DFT results

| formula | case | theory | ⁶⁹Ga quadrupole coupling constant [MHz] | ηQ | Voronoi atomic spin population ρ [electrons] | local s-channel spin population (PAW-sphere projection) [electrons] | net p-electron spin within the atom's projector augmented-wave sphere [electrons] | d-orbital spin population in the atom's PAW sphere [electrons] |
|---|---|---|---|---|---|---|---|---|
| wurtzite gallium nitride | V_Ga-V_N associate, charge +2, spin 1, about Cs symmetry, nucleus: Ga with 4 N at 1.93 to 1.95 Å, 1.93 Å from the atom with the most spin, mean of 2 alike | HSE | 12.0 | 0.08 | -0.006 | -0.006 | -0.011 | 0.008 |